| Compound | Case | Theory | Remark | Core-level In 3d binding-energy shift (relative to its element's mean in the defect-free film) [eV] |
|---|---|---|---|---|
| amorphous In-Ga-Zn oxide (In:Ga:Zn = 2:3:1) | In atom (neighbours O at 2.07, 2.11, 2.27 and 2.38 Å; H at 1.78 Å; nearest metal Ga at 3.28 Å; 1.65 Å from the defect) at an O vacancy holding one H (charge -1; as H on metal; the missing O was bonded to 2 In and 1 Ga; nearest metals In at 1.6 Å, Ga at 2.4 Å, In at 2.4 Å, Ga at 2.8 Å and Zn at 3.1 Å) | r2SCAN ΔSCF | not checked against measurements; a learned potential made the glass; metals trap two of the electrons, and in HSE06 such forms are almost never as stable as charge +1; without the cell's charged background, about 0.2 eV higher per unit of positive charge | -0.22 |
| non-crystalline In-Zn oxide of metal composition In:Zn = 1:1 | In atom (with a share of the trapped electrons; neighbours O at 2.14, 2.18, 2.25 and 2.38 Å; nearest metal In at 3.00 Å; 1.71 Å from the defect) at an O vacancy with one H 2.2 Å away (charge -1; as H on metal; the missing O was bonded to 2 In and 1 Zn; the metals nearest to the vacant site are Zn at 1.7 Å, In at 1.7 Å, In at 1.9 Å, Zn at 3.1 Å and Zn at 3.5 Å) | LAK ΔSCF on r2SCAN geometries | not checked against measurements; a learned potential made the glass; it may ionize in a larger cell; metals trap two of the electrons, and in HSE06 such forms are almost never as stable as charge +1; without the cell's charged background, about 0.2 eV higher per unit of positive charge | -0.44 |